With GGA-PBEsol, we obtain for an ordered alloy formed by replacing 1 out of every 8 Ga atoms with B in GaAs in F-43m (cell formula Ga7BAs8, SG F-43m, charge 0, shear plane (111), shear direction [11-2], other σ_ij = 0) a τ_true at shear strain γ = 21% of 4.96 GPa, a τ_true at shear strain γ = 24.5% of 5.10 GPa, a τ_true at shear strain γ = 28% of 5.08 GPa and a τ_true at shear strain γ = 31.5% of 4.99 GPa.
Calculations on Si-precovered Ir(111) (7.8 Si per nm²) with adsorbed SiH3SiH2 (simulation cell of 1.03 nm² in the surface plane) with RPBE//rev-vdW-DF2 (remark: the same calculation in rev-vdW-DF2 missed its lab check on clean surfaces) yield an energy of formation from SiH4(g) and H2(g) of -0.32 eV.
With B2GP-PLYP-D3(BJ)//ωB97X-D3(BJ), we obtain for the EI fragmentation Mg(NH2)2 + e⁻ → [NH2]⁺ + Mg(NH2) + 2e⁻ (gas phase) (remark: not checked against measurements) a 0 K thermochemical threshold energy of 14.63 eV.
Calculations on an N atom (bonded to 3 H) of gaseous ammonia (NH3) (isolated molecule) with r2SCAN+rVV10 yield a N–H bond length of 1.01 Å.
Calculations on the oxidation of the silicon model compound SiH(SiH3)2–H at the Si–H bond with HO2⁻ in water (1 further explicit water, etchant at 1 mol/L, multistep oxidation) with ωB97M-V/C-PCM//B3LYP-D4 (remark: this method missed its lab check; probably too high, as this functional overestimates saddles with a long O-O bond; with so few waters the separated reactants lie too high, so the etchant seems too reactive) yield a relative Gibbs energy of TS2 at 25 °C (forming H–O, breaking Si–H and O–O, separated reactants = 0) of 56.3 kJ mol⁻¹.
Calculations on a Zn atom (neighbours O at 1.92, 2.00 and 2.07 Å; nearest metal Ga at 2.89 Å; 1.8 Å from the defect) with the most spin in its sphere at an O vacancy (charge +1; the missing O was bonded to 1 In, 1 Ga and 2 Zn; nearest metals Zn at 1.8 Å, Zn at 1.9 Å, Ga at 2.3 Å, In at 2.5 Å and Zn at 2.8 Å) in amorphous mixed oxide of indium, gallium and zinc in the atomic proportions 1:3:6 with HSE06 on r2SCAN geometries (remark: not checked against measurements; a learned potential made the glass; the isotropic part lacks core polarization; this form is never the stable one in HSE06) yield an a_iso(⁶⁷Zn) of 292 MHz, a smallest-magnitude ⁶⁷Zn A-tensor principal component of 283 MHz, a principal value of A(⁶⁷Zn) with the second-largest magnitude of 284 MHz and a principal ⁶⁷Zn hyperfine coupling constant of largest magnitude of 310 MHz.
With HISS, we obtain for N on O's site in amorphous In-Ga-Zn oxide (In:Ga:Zn = 5:1:6) (at an O site originally bonded to Zn at 2.02 Å, Zn at 2.03 Å, In at 2.17 Å, In at 2.19 Å, Fermi level at the conduction band minimum, against ½N2 and ½O2) (remark: a learned potential made the glass; not checked against measurements, and a related check on crystals missed; a single hole may be bound too weakly; one site in one model) a defect formation energy E^f[X^q] for q = 0 of 4.91 eV.
With rev-vdW-DF2//r2SCAN+rVV10, we obtain for the etch step (*O)3SiCl + HF(g) → (*O)2SiClF + *OH (HF breaking the Si-O back bond) on (101) surface of α-cristobalite SiO2 with a single-silanol density of 4.9 nm⁻² (periodic slab with a lateral area of 1.63 nm²) (remark: r2SCAN+rVV10 missed its lab check on barriers) a barrier height ΔE‡ above the adsorbed pre-reaction complex of 1.51 eV, an E_TS (relative to separated reactants) of 0.91 eV and a reverse activation energy of 0.24 eV.
Calculations on Mg/Ge co-substituted wurtzite GaN with cation-site fractions of 16.7% Mg and 16.7% Ge (unstressed, disorder represented by a single Ga32Mg8Ge8N48 quasirandom cell) with HSE (remark: not checked against measurements) yield a kt² of 2.2 %.
Calculations on N on O's site in amorphous Ga-Zn oxide (Ga:Zn = 5:1) (charge 0, with N bonded to Ga at 1.89 Å, Ga at 1.89 Å, Ga at 1.92 Å) with r²SCAN (remark: a learned potential made the glass) yield a net charge on that N (Bader partitioning) of -1.20 e.
Calculations on an isolated Pd atom on suspended defect-free single-layer 2H-MoS2, strained 4% biaxially in tension with RPBE on r2SCAN+rVV10 geometries (remark: not checked against measurements; assumes that the spin changes freely) yield a permeation barrier across the sheet, referenced to the landing site of 3.46 eV.
Calculations on the aqueous cleavage of the Sc-N bond of Sc(OH)2(H2O)-NHSc(OH)2(H2O) (a cluster model of ScN) by HF2⁻ (3 further explicit waters, etchant at 1 mol/L, a path on which the metal first binds the new group) with LC-ωPBE-D3(BJ)/SMD//B3LYP-D4 (remark: this method missed its lab check; the metal has fewer neighbors than in many solids, so may react far more easily than its film; the metal may hold too few waters; ωB97M-V's barriers on metals are below measured ones; forms with a further bridge, which can be much lower, were left out) yield a free energy of activation ΔG_act (25 °C, max. rise from reactants or any prior minimum) of 50.1 kJ mol⁻¹ and a log10 of the per-bond transition state theory rate in s⁻¹ at 25 °C in 1 M etchant of 4.0.
With B3LYP-D4/C-PCM with 12 explicit outer waters, we obtain for C6H4O2²⁻ dissolved in water (singlet; ligand, in any protonation state: catecholate) an average number of H-bonds donated to outer-shell waters of 0.0 and a mean count of accepted hydrogen bonds from outer-sphere water of 6.
With HSE06 at r2SCAN's lattice, we obtain for a Si_C-Ti_Si pair in 4H-SiC (4H polytype, charge -1, Cs but nearly C3v symmetry, atom: the defect's Si, with 3 Si and 1 Ti as neighbours) an ω_E (stiffest axis, all other atoms clamped) of 476 cm^-1.
Calculations on the reaction Si-H* + SiH3(NiPr2) → Si-SiH3* + HNiPr2 (ligand exchange on a hydrogen-ended surface) on H-covered Si(100)-(2×1) at 1 ML (one H per dimer atom) (1.18 nm² slab cell) with r2SCAN+rVV10 (remark: not checked against measurements) yield an E_ads before reaction (negative = bound) of -0.43 eV, an overall reaction energy, from separated reactants to separated products of -0.02 eV, a reaction energy from separated reactants to adsorbed products, before desorption of -0.29 eV and a desorption energy E_des (gaseous product) of 0.27 eV.
With r2SCAN-D4//PBE0-D3(BJ), we obtain for the gas-phase reaction As(OiPr)3 + NH3 → As(NH2)(OiPr)2 + iPrOH (remark: not checked against measurements) a ΔrH(298 K) of 33.1 kJ mol⁻¹.
Calculations on the reaction H2O2 + SiH(OH)(SiH3)2 → H2O + SiH(OH)(SiH3)(OSiH3) in aqueous solution (un-ionized molecules at 1 M in pure water, without explicit solvation) with r2SCAN-D4/SMD//B3LYP-D4 (remark: checked against only a few measurements) yield a G(products) − G(reactants) at 25 °C of -514.3 kJ mol⁻¹.
With harmonic transition-state theory on rev-vdW-DF2, we obtain for the CCHCH2CHCCH2CH2CHO + O → CCHCH2CCCH2CH2CHO + OH reaction with all species adsorbed on Ru(0001) (remark: this method missed its lab check on barriers) a base-10 logarithm of the per-site forward rate constant in s⁻¹ at 200 °C and unit coverages of -0.5, a base-10 logarithm of the per-site forward rate constant in s⁻¹ at 300 °C and unit coverages of 1.9, a base-10 logarithm of the per-site forward rate constant in s⁻¹ at 400 °C and unit coverages of 3.6 and a log10 of the backward rate constant in site⁻¹ s⁻¹ at 300 °C and unit coverages of 1.8.
With ωB97M-V//ωB97X-D3(BJ), we obtain for the gas-phase reaction CH3C(O)OH + Si(OH)(OSiH3)3 → H2O + Si(OSiH3)3(OC(O)(CH3)) (second reactant: a molecular model of a lone silanol; surface modeled: silica) an Eckart tunnelling factor κ at 100 °C for the highest TS of 1, an Eckart tunnelling factor κ at 200 °C for the highest TS of 1, an Eckart tunnelling factor κ at 300 °C for the highest TS of 1 and an Eckart tunnelling factor κ at 400 °C for the highest TS of 1.
With ωB97M-V//r2SCAN+rVV10, we obtain for AlCl3 adsorbed on β-Si3N4(0001) with 6.0 F and 6.0 NH per nm² (coverage 0.67 per nm², intact) (remark: not checked against measurements; counts from the monomer, though the vapour can be largely dimers) an adsorbate binding energy E_b (more negative = stronger binding) of -1.09 eV.
Calculations on the reaction Mo(HI)(NH)I2* → Mo(NH)I2* + HI* on Mo/N-terminated β-Mo2N(001) with harmonic transition-state theory on optB88-vdW//rev-vdW-DF2 (remark: the same calculation in rev-vdW-DF2 missed its lab check on barriers; the program warned about an electronic state; the path may not begin at the reactant's pose; only an estimate, as no saddle converged) yield a log10 of the backward rate constant in site⁻¹ s⁻¹ at 300 °C and unit coverages of 8.9.
With ωB97M(2) with measured sublimation enthalpies and rev-vdW-DF2's formation energy of the solid, we obtain for the reaction 5/6 [Al(N(CH3)2)3]2(g) + 1/2 [CoCl2]2(g) → CoAl(s) + 2/3 AlCl3(g) + 5 CH3NCH2(g) + 5/2 H2(g) (remark: the same calculation in ωB97M-V missed its lab check) a heat of reaction at 298 K (ΔH) of 5.30 eV.
With PBE0-D3(BJ)//ωB97X-D3(BJ), we obtain for dissociative electron attachment to gas-phase CHF2 yielding F⁻ and CHF (remark: not checked against measurements) a 0 K thermochemical threshold energy of 1.88 eV.
Calculations on CH3C(ads) → CH3(ads) + C(ads) on mixed-terminated (Hf/N) HfN(100) with optB88-vdW//rev-vdW-DF2 (remark: the same calculation in rev-vdW-DF2 missed its lab check; the program warned about an electronic state) yield an activation energy from the adsorbed reactant of 1.33 eV.
Calculations on an In atom (bonded to 5 O; 2.78 Å from the defect) at interstitial H (charge -1; as a hydroxyl; nearest metals In at 2.6 Å, In at 2.6 Å, Ga at 2.7 Å, Ga at 2.8 Å and In at 2.8 Å) in a-InGaZnO4 (low density, 5.24 g/cc) with r²SCAN (remark: such values missed their lab check, which had only other elements; a learned potential made the glass; metals trap two of the electrons, and in HSE06 such forms are almost never as stable as charge +1) yield a ¹¹⁵In C_Q of -314 MHz and a quadrupolar asymmetry parameter η_Q of 0.76.
With PW6B95-D3(BJ)//ωB97X-D3(BJ), we obtain for the SiCl3(CH2CH2CH3)···Si(OOH)(OSiH3)3 pre-reactive complex leading to Si(OSiH3)3(OOSiCl2(CH2CH2CH3)) + HCl in the gas phase (singlet; second reactant: a molecular model of a hydroperoxide; surface modeled: silica) (remark: not checked against measurements) an enthalpy change from the free reactants at 298 K of -29.1 kJ mol⁻¹.
With ωB97M-V//ωB97X-D3(BJ), we obtain for gaseous VOCl2⁻ (triplet, anion of: dichlorooxovanadium) (remark: the singlet is spin-contaminated, so the true gap is probably about twice this) a singlet–triplet electronic energy gap (E_S − E_T) of 0.34 eV.
With ωB97M-V//ωB97X-D3(BJ), we obtain for the gas-phase dissociation IrO2Br2 → IrO2Br + Br (remark: not checked against measurements) a BDE(0 K) of 0.80 eV.
With PBEsol ΔSCF on r2SCAN+rVV10 geometries, we obtain for a C atom (in C3H9Si; bonded to 3 H and Si, and to La of the surface) of the adsorbed product of the step SiMe3(NMe2) → SiMe3* + NMe2* on bare h-La2O3(0001) (areal coverage of 0.83 per square nanometer) (remark: its lab check passed, but had no case like this; the product may have lower forms; a little less sure, as it converged slowly) a C 1s BE (vs. E_vac of the adsorbate-free surface, one-point calibration to experiment) of 288.87 eV.
With ωB97M(2)//PBE0-D3(BJ), we obtain for the gas-phase reaction SiH3(OSiH3) → SiH2(OSiH3) + H a bond dissociation enthalpy at 298 K of 390.7 kJ mol⁻¹.
Calculations on the reaction TaBr5(g) + Si2H6(g) → Ta(SiH3)Br4(g) + SiH3Br(g) with PBE0-D3(BJ)//ωB97X-D3(BJ) (remark: not checked against measurements) yield a reaction enthalpy ΔH_r (298 K) of 30.2 kJ mol⁻¹.
Calculations on the gas-phase reaction TaI3 → TaI2 + I with RPBE//PBE0-D3(BJ) (remark: not checked against measurements; a ground state's spin is unsure) yield a heat of reaction, ΔH, at 298 K of 297.5 kJ mol⁻¹.